With r²SCAN with HSE06's shift, we obtain for a-Ge0.37Se0.42S0.21 (remark: a learned potential made the glass; this method failed a lab check: Tauc gap, between like materials) a computed Tauc bandgap Eg of 1.54 eV. Calculations on a-Ge0.35Te0.65 with r²SCAN (remark: a learned potential made the glass) yield a low-frequency dielectric constant of 28.1.